Computed values

compound & symmetry & case & functional & remark & bulk modulus [GPa] & experimental value \\
\hline
SrBaO2 & #187 & superlattice, 3/3 stacking & rigid-ion Morse (force field) & - & 63 & - \\
BiAgSr & #186 & - & DFT (PBEsol) & - & 39 & - \\
PbSnW6 & #210 & superlattice, 2/2 stacking & PET-OMAD-S (machine-learned potential) & - & 241 & - \\
Bi2EuSrBa & #10 & superlattice, 1/1 stacking & PET-OMat-S (machine-learned potential) & - & 25 & - \\
Sn2Mo3V3 & #148 & superlattice, 2/2 stacking & PET-MAD-S 1.6 (machine-learned potential) & - & 178 & - \\
MgCaSrBa & #99 & superlattice, 1/1 stacking & DFT (PBEsol) & - & 16 & - \\
Nb2Cr3Co & R-3m & - & MACE-MPA-0 (machine-learned potential) & - & 192 & - \\
wurtzite indium arsenide & #186 & - & MACE-MPA-0+D3(BJ) (machine-learned potential) & - & 58 & InAs (cubic, F-43m): bulk modulus = 58 GPa \\
BaCsSb & #194 & - & DFT (PBEsol) & - & 23 & - \\
Co4Y2SiGe & #12 & superlattice, 2/2 stacking & SevenNet-0 (machine-learned potential) & - & 135 & - \\
In2SeS & P2/m & 1 + 1 superlattice & SevenNet-l3i5 (machine-learned potential) & doubtful: it relaxed to a cell whose proportions differ from the given one's by over 8% & 18 & - \\
FeCoRuGe & R-3m & 2 + 2 superlattice & PET-OMat-S (machine-learned potential) & - & 196 & - \\
Ir2CoMo & #123 & - & DFT (PBEsol) & - & 339 & - \\
CoNiCuAl3 & Pmma & 2 + 2 superlattice & SevenNet-0 (machine-learned potential) & - & 147 & - \\
Sr2LiCuP2 & Pmm2 & 1 + 1 superlattice & DFT (PBEsol) & - & 57 & - \\
TiVN2 & P-3m1 & 3 + 3 superlattice & PET-OMat-S (machine-learned potential) & - & 275 & - \\